| Crystal | Space group | Case | Method | Remark | Result |
|---|---|---|---|---|---|
| amorphous Ga2O3 | - | Ga atom (bonded to 4 O; to 5 O without the defect; 2.24 Å from the defect) at an O vacancy (charge +2; the missing O was bonded to 3 Ga; nearest metals Ga at 2.0 Å, Ga at 2.2 Å, Ga at 2.6 Å, Ga at 3.1 Å and Ga at 3.4 Å) | HSE06 on r2SCAN geometries | such values missed their lab check; a learned potential made the glass | ⁷¹Ga quadrupolar coupling constant C_Q 14.9 MHz |
| SiO2 (amorphous, low density) | - | reaction Si-O + NH3 → Si-NH2 + H-O of one molecule with one Si-O bond, at a typical Si–O–Si linkage of 136°, breaking bond 1.63 Å, target Si bonded to 4 O, leaving O to 2 Si | r2SCAN+rVV10 | barely checked against measurements; the glass is a bond-switching model; probably about 0.2 eV too low, to judge by coupled cluster on molecules | transition-state energy relative to the gas-phase molecule and pristine glass 1.63 eV; ΔE‡ relative to the molecule's lowest minimum beside the bond 1.69 eV |
| Ru(acac)2(CO)2* → Ru(acac)(CO)2* + acac* on Ru(0001)/C2H5 (4.4 C2H5 per nm²) | - | 1.59 nm² cell, acac: acetylacetonate | harmonic transition-state theory on rev-vdW-DF2 | this method missed its lab check on clean surfaces' barriers; the layer rearranges into a higher form than its reference, and a lower one may exist; the search may have missed a lower arrangement of the layer; a lower path may have been missed; may be too fast, as any rise to the separated fragments isn't counted | log10 of the rate constant of the forward reaction in s⁻¹ at 200 °C -1.7; log10 of the rate constant of the forward reaction in s⁻¹ at 300 °C 1.1; log10 of the rate constant of the forward reaction in s⁻¹ at 400 °C 3.0 |
| monoclinic ZrO2 | P2_1/c, no. 14 | Si substituting for Zr complexed with F substituting for O (SiZr–FO), charge 0, spin 1/2, on the O site with 4 Zr at a mean 2.21 Å, about C1 symmetry, nucleus: O with 1 Si at 1.67 Å and 2 Zr at 2.13 to 2.20 Å, 1.67 Å from the atom with the most spin | DD-PBE0 on HSE06 geometries | this charge is never the stable one | a_iso(¹⁷O) -54.7 MHz; ¹⁷O anisotropic hfi parameter (A∥ − a)/2 -10.1 MHz; ¹⁷O quadrupole coupling constant -2.88 MHz; net spin within the atom's Voronoi cell 0.061 electrons |